Calculated properties

* interstitial hydrogen in amorphous InGaZnO4 quenched at 3 K/ps, sample #8 (168 atoms), Fermi level at the CBM, relative to ½H2: HSE06 (remark: a learned potential made the glass; the activation energy is too high, to judge by measurements) lowest formation energy plus long-range migration barrier (charge +1) 0.29 eV
* oxygen vacancy in amorphous indium–gallium–zinc oxide (In:Ga:Zn atomic ratio 1:2:1), sample #4 (171 atoms), Fermi level at the CBM, relative to ½O2: r2SCAN (remark: a learned potential made the glass; not checked against measurements; corrected for the glass's own relaxation) lowest formation energy plus long-range migration barrier (charge +2) 3.64 eV
* oxygen vacancy in amorphous indium–gallium–zinc oxide (In:Ga:Zn atomic ratio 1:4:1), sample #1 (174 atoms), Fermi level at the CBM, relative to ½O2: HSE06 (remark: a learned potential made the glass; not checked against measurements; corrected for the glass's own relaxation; a lower path may be missing) lowest formation energy plus long-range migration barrier (charge +2) 4.33 eV